Simulation summary

As dangling bond (backed by one Al, one Ga and one In) with added SH near the interface of Al2O3 on As-terminated In0.5Ga0.5As(001), in In0.5Ga0.5As, 0.8 Å from the lower As-terminated In0.5Ga0.5As(001)/Al2O3 interface (no. 2) | r²SCAN (remark: one site in one model; the defect moves or rebonds away from this site; the site was built around H, so may be tight; a lower structure may be missing; the passivant also bonds to other atoms; includes a wider rearrangement of the stack; a nearby site is lower; a lower state of another sort isn't counted; not checked against measurements) | binding energy (bound if positive) w.r.t. the free SH radical, p-type limit with EF at the VBM of In0.5Ga0.5As 1.86 eV | binding energy (positive if bound) relative to a free SH radical, Fermi level at mid-gap of In0.5Ga0.5As 1.96 eV